Computed values

Crystal & Symmetry & Case & Functional & Remark & Result \\
\hline
NaKCl$_2$ & Cmcm, #63 & - & HSE06@PBE & - & calculated energy gap 4.69 eV \\
Sn$_2$PbGeSi$_8$ & Cm, #8 & - & MACE-MPA-0 (machine-learned potential) & - & modulus of rigidity (Hill average) 29.48 GPa; VRH Young's modulus 77.29 GPa; maximum phonon frequency at Γ (simulation cell) 389.1 cm-1; ΔE$_{mix}$ vs. Cm Sn$_3$GeSi$_8$ and Cm Pb$_3$GeSi$_8$ 2.417 meV/atom \\
Ti3Co3Ge2Si & P3 & Ga substituting for Ge (next to 6 Co and 3 Ti), 1 in 6 & rSCAN & doubtful: it includes the strain energy of another functional's geometry & substitution energy 0.40 eV \\
SnGeO4 & Cmmm & - & r²SCAN & - & a 6.437 Å; unit-cell edge length b 6.551 Å; lattice constant c 3.050 Å; mass density 6.593 g/cc; avg. NN distance r$_{NN}$ 1.924 Å; mean Ge–neighbor distance (6 nearest neighbors) 1.920 Å \\